| Crystal | Space group | Method | Result | observed |
|---|---|---|---|---|
| Ge₂NbOF₇ | No. 7 | r2SCAN+rVV10 | D_calc 3.53 g/cm^3; energy above the convex hull of competing phases 76 meV per atom; energy of cohesion 4.81 eV/atom | - |
| PdTb₁₅P₁₄ | No. 87 | r2SCAN meta-GGA | D_calc 6.99 g/cm^3; energy above the convex hull of competing phases 21 meV per atom; total density of states (TDOS) at E_F 0.15 per eV per atom | - |
| MgBeTe2 | I-42d | r2SCAN meta-GGA | D_calc 4.31 g/cm^3; energy above the convex hull of competing phases 38 meV per atom; energy of cohesion 3.24 eV/atom | - |
| CsK7 | Fm-3m | r2SCAN meta-GGA | D_calc 1.03 g/cm^3; energy above the convex hull of competing phases 11 meV per atom; energy of cohesion 0.82 eV/atom; total density of states (TDOS) at E_F 0.87 per eV per atom | - |
| W4SiTe8 | F-43m | r2SCAN+rVV10 | D_calc 9.26 g/cm^3; energy above the convex hull of competing phases 118 meV per atom; energy of cohesion 4.51 eV/atom; total density of states (TDOS) at E_F 0.22 per eV per atom | - |
| NbCsN₂ | No. 122 | r2SCAN meta-GGA | D_calc 4.97 g/cm^3; energy above the convex hull of competing phases -236 meV per atom; energy of cohesion 5.19 eV/atom | - |
| PbS | No. 15 | r2SCAN+rVV10 | D_calc 7.45 g/cm^3; energy above the convex hull of competing phases 39 meV per atom; energy of cohesion 3.72 eV/atom | PbS (Fm-3m): cohesive energy = 2.976 eV per atom (298.15 K, atomisation enthalpy at 298 K); PbS (cubic, Fm-3m): density = 7.61 g/cm³ |
| CaMn2Si4O12 | P-1 | r2SCAN+U+rVV10 | D_calc 3.29 g/cm^3; energy above the convex hull of competing phases 70 meV per atom | - |
| La3SiTe2 | I4/mmm | r2SCAN+rVV10 | D_calc 5.91 g/cm^3; energy above the convex hull of competing phases 52 meV per atom; energy of cohesion 5.28 eV/atom; total density of states (TDOS) at E_F 0.48 per eV per atom | - |
| Cu₁₁Ni₄Co | No. 166 | r2SCAN meta-GGA | D_calc 9.26 g/cm^3; energy above the convex hull of competing phases 15 meV per atom; energy of cohesion 4.12 eV/atom; total density of states (TDOS) at E_F 0.57 per eV per atom | - |
| TaScCN | No. 129 | r2SCAN meta-GGA | D_calc 9.36 g/cm^3; energy above the convex hull of competing phases -3 meV per atom; energy of cohesion 7.54 eV/atom; total density of states (TDOS) at E_F 0.15 per eV per atom | - |
| Ba₄NaSiS₄ | No. 82 | r2SCAN meta-GGA | D_calc 3.64 g/cm^3; energy above the convex hull of competing phases 111 meV per atom; energy of cohesion 4.41 eV/atom | - |